DFT results

[r2SCAN+rVV10] C₁₅H₁₂CdN₄O₄ (P1̄, No. 2): average Bader volume per Cd atom = 15.3 Å3, average Bader volume per C atom = 9.8 Å3, average Bader volume per O atom = 16.1 Å3, average Bader volume per N atom = 12.5 Å3, average Bader volume per H atom = 5.7 Å3
[DFT (r2SCAN)] NaLiMoO₄ (Cmcm, No. 63): average Bader volume per Na atom = 8.2 Å3, average Bader volume per Li atom = 3.4 Å3, average Bader volume per Mo atom = 11.1 Å3, average Bader volume per O atom = 17.7 Å3
[r2SCAN+rVV10] C₃₂H₂₆N₂O₄ (P1̄, No. 2): average Bader volume per C atom = 8.9 Å3, average Bader volume per H atom = 6.4 Å3, average Bader volume per O atom = 17.8 Å3, average Bader volume per N atom = 10.8 Å3
[DFT (r2SCAN)] Ni₂₀Al₃B₆ (Fm3̄m, No. 225): average Bader volume per Ni atom = 11.0 Å3, average Bader volume per Al atom = 5.6 Å3, average Bader volume per B atom = 7.1 Å3